At the PBEsol level, monoclinic ordered Ge0.5Si0.5O2 [Cm] ((100) biaxial strain, ε_∥ = -3%, ε_⊥ = 0) shows a mean electron effective mass of 0.64 electron masses.
According to PBE, trigonal InBAlN3 [P3m1] has a mean electron effective mass of 0.26 electron masses.
According to LDA, Ge2Y2Te5 [P-3m1] has a mean electron effective mass of 0.17 electron masses.
At the r2SCAN level, Sc2AlIn3N6 [C2/m] (+2.25% shear strain between [100] and [010]) shows a mean electron effective mass of 0.23 electron masses.
According to LDA, Pb2HfSnO6 [P4/mmm] has a mean electron effective mass of 0.28 electron masses.
At the GLLB-SC level, Zn2SeTe [P3m1] (+2% biaxial strain in the (10-10) plane) shows a mean electron effective mass of 0.10 electron masses.
At the PBE+D3(BJ) level, triclinic vanadium(V) oxide arsenate [P-1] ((001) biaxial strain, ε_∥ = +3%, ε_⊥ = 0) (remark: doubtful) shows a mean electron effective mass of 4.93 electron masses.
At the LDA level, CdZnTe2 [R3m] (+1% biaxial strain in the (0001) plane) shows a mean electron effective mass of 0.07 electron masses.
At the PBE level, monoclinic hafnium dioxide [P21/c] (+0.5% (010) biaxial strain) shows a mean electron effective mass of 1.44 electron masses.
According to LDA, orthorhombic SiMoN2H4 [Amm2] has a mean electron effective mass of 1.69 electron masses.
According to r2SCAN+rVV10, GeBiSb3S7 [P3m1] has a mean electron effective mass of 0.24 electron masses.
At the GLLB-SC level, trigonal Y3Sc2GaN6 [P3m1] shows a mean electron effective mass of 0.36 electron masses.
At the PBEsol level, a two-dimensional crystal of tellurium(I) iodide (isotropic in-plane strain of -1.5%) shows a mean electron effective mass of 0.20 electron masses.
At the PBE+D3(BJ) level, alpha-quartz silicon dioxide [P3121] shows a mean electron effective mass of 0.50 electron masses. Experiment gives SiO2 (amorphous) an electron mass of 0.5 m_e (film, tunnelling effective mass, thermally grown thin oxide, Fowler-Nordheim tunnelling).
According to PBEsol, GaAlB2N4 [P3m1] (-0.75% biaxial strain in the (0001) plane) has a mean electron effective mass of 0.74 electron masses.
According to PBEsol, a two-dimensional crystal of SnPtS2Se2 (uniaxial strain ε_yy = +2%, y in-plane and ⊥ shortest lattice vector) has a mean electron effective mass of 0.46 electron masses.
At the LDA level, InGa2Al2P5 [Imm2] (-2.4% biaxial strain in the (010) plane) shows a mean electron effective mass of 0.36 electron masses.
At the GFN1-xTB (tight binding) level, WSSe [Cm] (+1.6% biaxial strain in the (100) plane) shows a mean electron effective mass of 0.60 electron masses.
According to PBEsol+D3, rhombohedral InSbSe3 [R3m] (+0.75% (0001) biaxial strain) has a mean electron effective mass of 0.28 electron masses.
According to PBEsol, orthorhombic Mg2TlAlCl8 [Cmmm] (under 0.5 GPa pressure) has a mean electron effective mass of 0.55 electron masses.
According to GLLB-SC, Ti4PdPt3Sn4 [P-43m] (on the lattice of Ti4PdPt3Ge4) has a mean electron effective mass of 0.88 electron masses.
At the PBE level, orthorhombic ordered Hf0.75Ti0.25O2 [Amm2] (remark: doubtful) shows a mean electron effective mass of 1.51 electron masses.
At the PBEsol level, rhombohedral Ca2MgZn3O6 [R3] (-1% (0001) biaxial strain) shows a mean electron effective mass of 0.25 electron masses.
According to LDA, cubic RbGaO2 [Fd-3m] has a mean electron effective mass of 0.30 electron masses.